## As1 Ga1 in No. 136, electron carriers
HSE06 + spin-orbit coupling results
Seebeck coefficient at 600 K and a carrier concentration of 1e+18 cm⁻³: -465 uV/K
Seebeck coefficient at 600 K and a carrier concentration of 1e+19 cm⁻³: -272 uV/K
Seebeck coefficient at 600 K and a carrier concentration of 1e+20 cm⁻³: -115 uV/K